Within LDA, AuMnAs (space group No. 129) (remark: not the ground state; doubtful: it includes the strain energy of another functional's geometry) is found to have an E_f of 0.3 eV per atom. NbAs (space group Fm-3m) was studied in PBEsol, where its E_f equals -0.3 eV per atom.